Computed values

We ran r²SCAN+rVV10 on the band of the O-H stretch of weakly hydrogen-bonded OH bonded to Si (the lower in wavenumber of 2 such; one mode per cell) at the reacting site before the step O-H* + Si(nPr)Cl3 → O-Si(nPr)Cl2* + HCl on Q³ α-cristobalite SiO2(101) surface (4.9 SiOH nm⁻²) (in-plane cell area of 1.6 nm²) (remark: not checked against measurements) and found that its IR intensity per cell from the dynamic dipole normal to the surface is 18 km/mol.